DFT results

Calculations on Dy3Pt2Ga9 (Immm) with r²SCAN yield a 11 component of the elastic stiffness tensor in Voigt notation of 180 GPa, a 12 component of the elastic stiffness tensor in Voigt notation of 61.2 GPa, a 13 component of the elastic stiffness tensor in Voigt notation of 66.1 GPa, a 22 component of the elastic stiffness tensor in Voigt notation of 148 GPa, a 23 component of the elastic stiffness tensor in Voigt notation of 63.3 GPa and a 33 component of the elastic stiffness tensor in Voigt notation of 207 GPa. Calculations on triclinic RbNTeO$_{3}$F$_{4}$ (No. 2) with HSE06 yield a theoretical min. direct gap of 5.43 eV, a bandgap calculated with spin–orbit coupling (SOC) of 5.39 eV and a theoretical lowest direct bandgap including spin-orbit interaction of 5.41 eV. With r²SCAN, we obtain for triclinic Bi$_{3}$AsO$_{7}$ (No. 2) an electron effective mass m* of 0.76 m_e. Calculations on monoclinic C$_{5}$H$_{11}$NO$_{2}$S (No. 15) with r2SCAN+rVV10 yield an E$_{hull}$ of 96 meV atom⁻¹, a crystal binding energy relative to isolated atoms of 4.27 eV atom⁻¹ and a density of 1.43 g/cm^3. Calculations on rhombohedral Ni$_{2}$PdSi$_{4}$ (No. 166) with r²SCAN yield a reflectivity at 450 nm of 46 %, a reflectivity at 550 nm of 47 %, a reflectivity at 633 nm of 50 % and a reflectivity at 650 nm of 51 %. With r²SCAN, we obtain for orthorhombic Sc$_{4}$GeSe$_{3}$ (No. 65) a number of electrons in occupied 3d states per Sc atom of 1.9, a scandium 3d band centre (filled states only, Fermi level at zero) of -3.13 eV, a number of electrons in occupied 4s states per Ge atom of 1.4, a germanium 4s band centre (filled states only, Fermi level at zero) of -8.99 eV, a number of electrons in occupied 4p states per Ge atom of 3.4 and a germanium 4p band centre (filled states only, Fermi level at zero) of -2.38 eV. With r²SCAN, we obtain for tetragonal Ni$_{6}$GaSb (No. 123) a minimum nickel–gallium bond distance d$_{min}$ of 2.50 Å, a minimum Ni–Ni interatomic distance of 2.50 Å and a minimum nickel–antimony bond distance d$_{min}$ of 2.56 Å. Calculations on orthorhombic Y$_{3}$RhIr$_{2}$Zn$_{2}$In (No. 38) with r²SCAN yield a mean Y Bader volume of 14.9 Å3, a mean Rh Bader volume of 22.7 Å3, a mean Ir Bader volume of 28.2 Å3, a mean Zn Bader volume of 16.3 Å3 and a mean In Bader volume of 20.4 Å3. With r2SCAN+rVV10, we obtain for Cs6Au3BrCl2 (C2/m) a mean Cs Bader volume of 40.1 Å3, a mean Au Bader volume of 50.7 Å3, a mean Br Bader volume of 47.0 Å3 and a mean Cl Bader volume of 40.2 Å3. With r²SCAN, we obtain for Ca2Ag3Al2 (C2/m) a small-sphere absorption in water over the 400–700 nm range of 29 μm²/μm³ and a small-sphere absorption in water over the 700–1350 nm range of 4.7 μm²/μm³. Calculations on cubic HgIn$_{2}$Bi (No. 225) with r2SCAN+rVV10 yield a D(E$_{F}$) of 0.30 per eV per atom. With r2SCAN+rVV10, we obtain for CuScTe2 (P2/m) an electric field gradient (EFG) V$_{zz}$ at copper nuclei of -0.44 ×10²¹ V/m², an asymmetry parameter of the electric field gradient at Cu of 0.57, a Cu quadrupolar coupling constant C$_{Q}$ (absolute value) of 2.33 MHz and a highest pure quadrupole resonance frequency of copper of 1.23 MHz. With r2SCAN+rVV10, we obtain for SeS (Fddd) an E$_{hull}$ of 134 meV atom⁻¹, a crystal binding energy relative to isolated atoms of 2.75 eV atom⁻¹ and a density of 2.60 g/cm^3. In the lab, SeS (phase not stated) shows a density of 3.056 g/cm³ (273 K). With r2SCAN+SOC, we obtain for hexagonal Na$_{6}$BeS$_{4}$ (No. 186) a spin splitting ΔE$_{VB}$ of 0.00 meV and a spin-splitting energy ΔE (CB) of 0.00 meV. Calculations on monoclinic Ag$_{3}$PbBr$_{2}$F$_{6}$ (No. 12) with r²SCAN yield a free-carrier plasma frequency of 1.25 eV, a √⟨v_F²⟩ of 1.77 ×10⁵ m/s, a product of resistivity and mean free path of 58.1 ×10⁻¹⁶ Ω m², a smallest principal plasma frequency of 0.85 eV, a largest principal plasma frequency of 1.61 eV and a resistivity scaling figure of merit ρλ for the best axis of 37.9 ×10⁻¹⁶ Ω m². With r²SCAN, we obtain for tetragonal TaCo$_{2}$Ru (No. 123) a max. atomic-sphere spin moment m$_{s}$ of 1.43 μ_B and a total energy of the lowest non-AM ordering minus that of the lowest AM ordering of -19 meV per magnetic atom.